Q: What does r2SCAN give for TiMnFeGa in P-43m (remark: doubtful)?
A: The DOS near E_F (about ±0.4 eV) is 0.595 states/eV per atom, the spin polarization near the Fermi level is -16.19 % and the maximum site-projected spin moment is 3.365 Bohr magnetons.

Task: estimate the r2SCAN result for W2MnPtNi2 in P4mm (-0.8% (100) biaxial strain).
Answer: DOS near E_F (about ±0.4 eV) 0.760 states/eV per atom and maximum site-projected spin moment 3.376 Bohr magnetons

Task: estimate the PBEsol result for Si2CGe in Cm (-0.75% (001) biaxial strain).
Answer: DOS near E_F (about ±0.4 eV) 0.163 states/eV per atom, E_strain 1.210 meV per atom and mean in-plane stress σ_∥ (positive = tensile) -1.572 GPa

Q: What does r²SCAN+SOC give for TiV2NbO8 in P2/m (at p = 2.5 GPa)?
A: The DOS near E_F (about ±0.4 eV) is 0.366 states/eV per atom, the maximum site-projected spin moment is 1.435 Bohr magnetons and the maximum absolute local orbital moment is 0.030 Bohr magnetons.

Task: estimate the r2SCAN result for HfVO4 in P4/nmm.
Answer: DOS near E_F (about ±0.4 eV) 0.207 states/eV per atom, spin polarization near the Fermi level 98.07 % and maximum site-projected spin moment 1.116 Bohr magnetons

Task: estimate the r2SCAN result for ScMn2Al5 in I4/mmm (+1.6% biaxial strain in the (001) plane, other dimensions held).
Answer: DOS near E_F (about ±0.4 eV) 0.393 states/eV per atom, maximum site-projected spin moment 3.260 Bohr magnetons, E_strain 4.717 meV per atom and mean in-plane stress σ_∥ (positive = tensile) 3.065 GPa

Task: estimate the TM result for Nb4SnC3 in P63/mmc.
Answer: DOS near E_F (about ±0.4 eV) 0.420 states/eV per atom

Task: estimate the PBEsol result for Sb5BP6 in C2/m.
Answer: DOS near E_F (about ±0.4 eV) 0.256 states/eV per atom

Task: estimate the r2SCAN result for Ti2NbCo6Ni3 in R3m.
Answer: DOS near E_F (about ±0.4 eV) 0.939 states/eV per atom, Voigt–Reuss–Hill shear modulus 117.5 GPa, modulus of elasticity (Hill average) 302.0 GPa, C11 396.9 GPa, C12 159.5 GPa and C13 139.2 GPa

Q: What does r2SCAN give for IrCo2Pd2 in P4/n?
A: The DOS near E_F (about ±0.4 eV) is 0.904 states/eV per atom, the spin polarization near the Fermi level is -37.89 % and the maximum site-projected spin moment is 2.116 Bohr magnetons.

Q: What does PBEsol give for SnSi2 in Pmna (+3% uniaxial strain along [010], other dimensions held)?
A: The DOS near E_F (about ±0.4 eV) is 0.186 states/eV per atom, the E_strain is 7.487 meV per atom and the uniaxial tensile stress (negative in compression) is 3.085 GPa.

Q: What does r2SCAN give for Ti2Nb4Mo8AlAg in C2/m?
A: The DOS near E_F (about ±0.4 eV) is 0.944 states/eV per atom.

Task: estimate the WC result for VNiPd in Pmmn (with the lattice vectors of NbNiPd).
Answer: DOS near E_F (about ±0.4 eV) 1.048 states/eV per atom

Task: estimate the HSE06 result for Au4Ag3CdIn in P-1 (P-1 ordered phase, 67% dissimilar pairs).
Answer: DOS near E_F (about ±0.4 eV) 0.234 states/eV per atom

Q: What does OFR2 give for Ta3GaC2 in P63/mmc?
A: The DOS near E_F (about ±0.4 eV) is 0.224 states/eV per atom.

Q: What does PBEsol give for Ti3TaNb2GeSi2 in Ima2?
A: The DOS near E_F (about ±0.4 eV) is 0.776 states/eV per atom and the energy difference ΔE with respect to the Amm2 ordered configuration is -0.231 meV per atom.

Q: What does PBEsol give for In7AlSb8 in Pmm2 (-4.5% uniaxial strain along [001]) (remark: doubtful)?
A: The DOS near E_F (about ±0.4 eV) is 0.405 states/eV per atom and the E_strain is 21.04 meV per atom.

Q: What does optPBE-vdW give for ScTiCu4In2 in I4mm?
A: The DOS near E_F (about ±0.4 eV) is 0.683 states/eV per atom.

Q: What does r2SCAN give for Fe2Pd7 in Fmmm (spin-unpolarized)?
A: The DOS near E_F (about ±0.4 eV) is 1.795 states/eV per atom.

Task: estimate the PBEsol result for Rh4AuMg3 in Cmmm.
Answer: DOS near E_F (about ±0.4 eV) 0.866 states/eV per atom and energy difference ΔE with respect to the P4/mmm ordered configuration 4.847 meV per atom

Task: estimate the PBEsol result for MgV5O12 in C2.
Answer: DOS near E_F (about ±0.4 eV) 0.371 states/eV per atom, spin polarization near the Fermi level 50.75 % and maximum site-projected spin moment 1.383 Bohr magnetons

Q: What does r2SCAN give for CrRhNi2 in F222 (+1.2% (001) biaxial strain) (remark: doubtful)?
A: The DOS near E_F (about ±0.4 eV) is 1.174 states/eV per atom, the maximum site-projected spin moment is 2.759 Bohr magnetons and the mean in-plane stress σ_∥ (positive = tensile) is 3.271 GPa.

Task: estimate the r2SCAN result for V2CrRh5 in Amm2 (Amm2 ordered phase, 100% dissimilar pairs) (remark: not the ground state).
Answer: DOS near E_F (about ±0.4 eV) 0.763 states/eV per atom, spin polarization near the Fermi level -4.96 % and maximum site-projected spin moment 2.815 Bohr magnetons

Task: estimate the PBEsol result for Y2TiMoCSi2 in Cm (Cm ordered phase, 100% dissimilar pairs).
Answer: DOS near E_F (about ±0.4 eV) 0.629 states/eV per atom